Simulation summary

formula & symmetry & system & theory & remark & result \\
\hline
o-hafnium(IV) oxide & Pca2$_1$ & F–vacancy defect pair (F$_{O}$–V$_{O}$), charge 0, spin 1/2, on the O site with 3 Hf at a mean 2.10 Å and the O site with 4 Hf at a mean 2.18 Å, about C1 symmetry, nucleus: Hf with 7 O at 2.04 to 2.27 Å, 3.49 Å from the atom with the most spin & HSE06 & the electron may be partly the host's own & site spin magnetisation (Voronoi-cell integration) 0.006 electrons; d-orbital spin population in the atom's PAW sphere 0.006 electrons \\
4H-carborundum & - & substitutional Ca impurity at the Si site, 4H polytype, charge +1, spin 3/2, on the quasi-cubic site of Si, about Cs symmetry, nucleus: Si with 4 C at 1.83 to 1.89 Å, 3.85 Å from the atom with the most spin, mean of 4 alike & PBEsol on HSE06 geometries & a state with opposed spins is lower; the ground state is unsure & site spin magnetisation (Voronoi-cell integration) 0.008 electrons \\
elemental silicon-I & - & Sn–Te defect pair (Sn$_{Si}$–Te$_{Si}$), charge +1, spin 1/2, about C3v symmetry, nucleus: Sn with 3 Si at 2.51 to 2.52 Å and 1 Te at 2.83 Å, part of the defect, 4.35 Å from the atom with the most spin & HSE06 & probably depends on the cell's size & site spin magnetisation (Voronoi-cell integration) 0.039 electrons; site-projected net spin of s character (PAW sphere) 0.001 electrons; p contribution to the site's PAW-sphere spin magnetisation 0.018 electrons; d-orbital spin population in the atom's PAW sphere 0.001 electrons \\